DFT results

At the r2SCAN+D3(BJ) level, CuHS (space group No. 39) shows a V/N of 15.0 Å^3/atom.